Simulation summary

- an SnS-type monolayer of SnTe, uniform polarization reversal at fixed lattice, at the transition state: r2SCAN+rVV10 (remark: not checked against measurements) shortest tin–tellurium distance for 5-coordinate tin 2.89 Å, longest Sn–Te contact around Sn in 5-fold coordination 3.34 Å
- InP(110) + 1.4 Cl/nm² (adsorbed on the bare surface), 1.47 nm² cell: r2SCAN+rVV10 mean QTAIM (Bader) atomic charge of added Cl bonded to 1 P -0.58 e, d(Cl-P), mean for added Cl bonded to 1 P 2.079 Å